Computed values

SnGeO4 (Cmmm, No. 65), (001) in-plane biaxial strain of +3%, no out-of-plane cell relaxation / B1WC / theoretical energy band gap: 2.02 eV
InAlO2Cl2 (Pmm2, No. 25) / rVV10 (remark: without LO-TO splitting) / highest-frequency Γ mode without LO–TO splitting: 700 1/cm
SrBaNaO6I (R3, No. 146) / MACE-MPA-0 (machine-learned potential) / K0: 38 GPa
AlTa2Zr3 (Cmmm, No. 65) / AM05 / density of states N(E) averaged over approximately EF ± 0.4 eV: 1.123 states/eV per atom